formula & space group & case & functional & volume per atom [Å³/atom] \\
\hline
BiIrTi6 & Pm-3 & under biaxial strain of +1% in the (001) plane & HISS & 17 \\
tetragonal TiRuPtAl & P4mm, no. 99 & - & OFR2 & 14 \\
trigonal BaTiAs$_{2}$O$_{8}$ & P-3, no. 147 & - & GGA-PBEsol & 14 \\
GeSi5C6 & P31m & - & PET-MAD-S 1.6 (machine-learned potential) & 11 \\